First-principles data

## NaTaN2 (0001) surface (#166)
DFT-r2SCAN results
E_surf: 1.17 J/m²

## rhombohedral CsGeCl3 (R3m), gap: HSE06, wavelength: 589, thickness: 500
r2SCAN+rVV10 with independent particles and HSE06's gap, at 589 nm results
refractive index n at 589 nm (below the direct band gap): 2.17
birefringence at 589 nm (if below the direct band gap): 0.057